Simulation summary

According to r²SCAN, Cu2 In5 Zr4 [P2/m] has an E_f of -0.34 eV atom⁻¹.
According to the study of adsorption in HSE06 (starting from r²SCAN's structures), the (100) surface of tetragonal zircon BiVO4 [I41/amd] has an energy of adsorption of OH from the Heyd–Scuseria–Ernzerhof (HSE06) functional of 2.61 eV.